First-principles data

At the PBE level, cubic Na₇W (space group #200) shows a theoretical density of 2.444 g/cm³, a mean NN distance of 3.044 angstrom, a length of lattice vector a of 6.164 angstrom, an average nearest-neighbor distance around Na (CN = 12) of 3.542 angstrom and an average nearest-neighbor distance around W (CN = 12) of 3.408 angstrom.
According to PBEsol, monoclinic Ga₄Al₂Sb₂PN₃ (space group #6) has a theoretical density of 4.944 g/cm³, a mean NN distance of 2.081 angstrom, a length of lattice vector a of 6.995 angstrom, a b of 3.308 angstrom, a lattice constant c of 9.439 angstrom and an angle between the a and c axes of the conventional cell of 92.99 °.
According to PBEsol, cubic Y₄CaCdSe₈ (space group #216) has a theoretical density of 4.687 g/cm³, a mean NN distance of 2.741 angstrom, a length of lattice vector a of 11.73 angstrom, an average nearest-neighbor distance around Ca (CN = 4) of 2.759 angstrom and an average nearest-neighbor distance around Cd (CN = 4) of 2.668 angstrom.
According to PBEsol, cubic ZnCdNi₄O₈ (space group #216) has a theoretical density of 6.278 g/cm³, a mean NN distance of 1.952 angstrom, a length of lattice vector a of 8.301 angstrom, an average nearest-neighbor distance around Zn (CN = 4) of 1.997 angstrom and an average nearest-neighbor distance around Cd (CN = 4) of 2.096 angstrom.
At the r2SCAN level, monoclinic W₃ZrGeSi₄ (space group #8) shows a theoretical density of 10.19 g/cm³, a mean NN distance of 2.609 angstrom, a length of lattice vector a of 12.78 angstrom, a b of 4.611 angstrom, a lattice constant c of 4.688 angstrom and an angle between the a and c axes of the conventional cell of 102.6 °.
At the PBEsol level, monoclinic Ba₂N₂C₂S₂ICl (space group #6) shows a theoretical density of 3.712 g/cm³, a mean NN distance of 2.020 angstrom, a length of lattice vector a of 6.099 angstrom, a b of 4.608 angstrom, a lattice constant c of 8.952 angstrom and an angle between the a and c axes of the conventional cell of 100.3 °.
At the PBEsol level, tetragonal SiC₃ (space group #115) shows a theoretical density of 3.349 g/cm³, a mean NN distance of 1.685 angstrom, an average nearest-neighbor distance around C (CN = 4) of 1.702 angstrom and an average nearest-neighbor distance around Si (CN = 4) of 1.831 angstrom.
According to PBEsol, monoclinic Y₂SiGeO₇ (space group #8) has a theoretical density of 4.376 g/cm³, a mean NN distance of 1.783 angstrom, a length of lattice vector a of 6.912 angstrom, a b of 9.043 angstrom, a lattice constant c of 4.846 angstrom and an angle between the a and c axes of the conventional cell of 102.0 °.